First-principles data

## Sc3PtCu2 in P-3m1
DFT (r2SCAN) results
average Bader charge of Sc: 1.57 e
average Bader charge of Pt: -2.29 e
average Bader charge of Cu: -1.21 e

## Cu₂Li₂TeO₆ in C2/m
r2SCAN+U results
average Bader charge of Li: 0.91 e
average Bader charge of Cu: 1.18 e
average Bader charge of Te: 3.39 e
average Bader charge of O: -1.26 e